Computed values

* protolytic elimination of HCl from InCl₃ + HI to form InCl₂I in the gas phase: CCSD(T)//ωB97X-D3(BJ) reaction enthalpy at 298 K -33.1 kJ/mol
* the gas-phase reaction CH3NHCN → CH3NCN + H: rev-vdW-DF2//PBE0-D3(BJ) (remark: not checked against measurements) reaction enthalpy at 298 K 362.5 kJ/mol
* gas-phase insertion Al(CH3CH(CH3)O)(CH3)2 + SiCl2 → Al(CH3CH(CH3)O)(SiCl2CH3)(CH3): PBE0-D3(BJ)//ωB97X-D3(BJ) reaction enthalpy at 298 K -172.0 kJ/mol
* ligand redistribution SiHCl₃(g) + SiH₃N(CH₃)₂(g) → SiHCl₂N(CH₃)₂(g) + SiH₃Cl(g): PBE0-D3(BJ)//ωB97X-D3(BJ) (remark: not checked against measurements) reaction enthalpy at 298 K -25.6 kJ/mol
* vapor-phase SiH₂ insertion into a bond of SiHCl₃ producing SiH₃SiCl₃: PW6B95-D3(BJ)//ωB97X-D3(BJ) reaction enthalpy at 298 K -236.0 kJ/mol
* gas-phase reaction HCOOH → CO2 + H2: PBE0-D3(BJ) (remark: not checked against measurements) reaction enthalpy at 298 K -3.9 kJ/mol, reaction entropy at 298 K and 1 bar 96 J/(mol K)
* gas-phase reaction Si2H6 → SiH3SiH + H2: ωB97M-V//PBE0-D3(BJ) (remark: not checked against measurements) reaction enthalpy at 298 K 231.3 kJ/mol
* the gas-phase reaction Ga(NEt2)3 + H2O → Ga(NEt2)2(OH) + HNEt2: ωB97M-V//PBE0-D3(BJ) (remark: not checked against measurements) reaction enthalpy at 298 K -23.5 kJ/mol, Gibbs energy of reaction at 298 K and 1 bar -37 kJ/mol, Gibbs energy of reaction at 500 K and 1 bar -48 kJ/mol, Gibbs energy of reaction at 700 K and 1 bar -59 kJ/mol